[DFT-r2SCAN] Ba2Ag2Au3 (space group Cmcm): ε_2^inter(0.5 eV) = 45, ε_2^inter(0.75 eV) = 34, ε_2^inter(1 eV) = 26, ε_2^inter(1.25 eV) = 29, ε_2^inter(1.5 eV) = 21, ε_2^inter(2 eV) = 13
[DFT-r2SCAN] YAl8 (space group I4/mmm): ε_2^inter(0.5 eV) = 185, ε_2^inter(0.75 eV) = 105, ε_2^inter(1 eV) = 78, ε_2^inter(1.25 eV) = 60, ε_2^inter(1.5 eV) = 48, ε_2^inter(2 eV) = 37
[DFT-r2SCAN] SrCa2AuN (space group P4/mmm): ε_2^inter(0.5 eV) = 60, ε_2^inter(0.75 eV) = 16, ε_2^inter(1 eV) = 6.9, ε_2^inter(1.25 eV) = 3.9, ε_2^inter(1.5 eV) = 3.3, ε_2^inter(2 eV) = 2.8
[DFT-r2SCAN] Hf2ZrInB (space group P4/mmm): ε_2^inter(3 eV) = 27, ε_2^inter(5 eV) = 7.9
[DFT-r2SCAN] Mg3Si2 (space group P4_32_12): ε_2^inter(3 eV) = 21, ε_2^inter(5 eV) = 4.8
[DFT-r2SCAN] YPtGe2 (space group Cmcm): ε_2^inter(0.5 eV) = 50, ε_2^inter(0.75 eV) = 46, ε_2^inter(1 eV) = 39, ε_2^inter(1.25 eV) = 26, ε_2^inter(1.5 eV) = 19, ε_2^inter(2 eV) = 15
[DFT-r2SCAN] MgCoRhSi (space group F-43m): ε_2^inter(3 eV) = 10, ε_2^inter(5 eV) = 7.7
[DFT-r2SCAN] TiV3N4 (space group Pm-3m): ε_2^inter(0.5 eV) = 37, ε_2^inter(0.75 eV) = 16, ε_2^inter(1 eV) = 22, ε_2^inter(1.25 eV) = 24, ε_2^inter(1.5 eV) = 32, ε_2^inter(2 eV) = 21
[DFT-r2SCAN] NbIn2 (space group P4/mmm): ε_2^inter(0.5 eV) = 36, ε_2^inter(0.75 eV) = 38, ε_2^inter(1 eV) = 27, ε_2^inter(1.25 eV) = 16, ε_2^inter(1.5 eV) = 16, ε_2^inter(2 eV) = 18
[DFT-r2SCAN] Hf2AlN MAX phase: ε_2^inter(3 eV) = 18, ε_2^inter(5 eV) = 7.2
[DFT-r2SCAN] Mg4In (space group I4/m): ε_2^inter(0.5 eV) = 119, ε_2^inter(0.75 eV) = 95, ε_2^inter(1 eV) = 55, ε_2^inter(1.25 eV) = 44, ε_2^inter(1.5 eV) = 35, ε_2^inter(2 eV) = 13
[DFT-r2SCAN] Mg4Ag5Al (space group P4/mmm): ε_2^inter(0.5 eV) = 42, ε_2^inter(0.75 eV) = 16, ε_2^inter(1 eV) = 7.4, ε_2^inter(1.25 eV) = 10, ε_2^inter(1.5 eV) = 13, ε_2^inter(2 eV) = 25